Simulation summary

compound & symmetry & system & theory & computed energy gap [eV] & lab value \\
\hline
HfSbTe4 & P-3m1 & C2/m order with 0% unlike pairs & r²SCAN+D3(BJ) & 0.0 & - \\
Mg₅PdIn₂ & I4/mmm & +1% (001) biaxial strain & HSE03 & 0.0 & - \\
CoNi7Si2Ge2 & Pm & at 5 GPa & DFT-r2SCAN & 0.0 & - \\
tetrafluorogermane & C2/c & +2% (010) biaxial strain & HSE06+D3 & 8.3 & - \\
NbRe₃Se₆Te₂ & P3m1 & - & DFT (LDA) & 0.0 & - \\
chalcopyrite zinc tin diphosphide & I4̄2d & - & DFT (LDA) & 0.7 & band gap = 1.45 eV (chalcopyrite, 300 K, direct, undoped) \\
Hf₄TiMo & Amm2 & at p = 4 GPa & DFT-HSE06 & 0.0 & - \\
K₃MoSe₄ & I4̄3m & fixed K₃MoS₄ cell & DFT-PBEsol & 0.0 & - \\
Ti₂MnPt₂CuIn₂ & P4̄m2 & - & DFT-r2SCAN & 0.0 & - \\
KAg₂AuS₂ & C2/c & - & DFT-HSE06 & 2.4 & - \\
B₂SbAs & Cm & under uniaxial strain of +2% in the [100] direction & r²SCAN-L & 0.7 & - \\
Be4FeGe & F-43m & on the lattice of Be4FeSi & DFT-HSE06 & 0.2 & - \\